First-principles data

At the HSE level, Zr on La's site in amorphous La2O3 (mean over sites) (remark: this method missed its lab check; a learned potential made the glass; only 1 of 5 sites gave a value) shows a vertical transition level (-1 → 0) relative to the valence band maximum of 3.15 eV and a vertical charge transition level below the CBM, charge -1 to 0 of 1.66 eV.
At the HSE level, Yb on Y's site in amorphous Y2O3 (mean over sites) (remark: this method missed its lab check; a learned potential made the glass) shows a vertical transition level (-1 → 0) relative to the valence band maximum of 3.24 eV and a vertical charge transition level below the CBM, charge -1 to 0 of 1.96 eV.